Zr2Rh6B (Fm-3m) / r2SCAN / modulus of rigidity (G) 110 GPa / modulus of elasticity in tension 285 GPa
Ga2Co5Fe(112) surface (P4/mmm, tetragonal) / r2SCAN / electron work function 4.67 eV
Ga4Sc2Ba6O15 (P2/c, monoclinic) / HSE06 / theoretical E_g^dir 5.14 eV
LiCsCl2 (C2/c, monoclinic) / r2SCAN / density ρ 2.92 g/cc / energy relative to the most stable decomposition products -4 meV per atom / cohesive energy of the solid 3.39 eV/atom